Computed values

We ran WC on tetragonal HfTi<sub>5</sub>Si<sub>4</sub> [P4/m, #83] and found that its density of states within about 0.2 eV of the Fermi energy is 0.801 states/eV per atom.